Computed values

[LDA] polar orthorhombic ZrO2 with Ce substituting for 12.5% of the cations, clamped to the polar phase's (001) plane at +2% biaxial strain, in its own lowest orientation, one quasi-random Zr28Ce4O64 cell (remark: not checked against measurements): energy above the polar Pca2_1 film = -10.8 meV per formula unit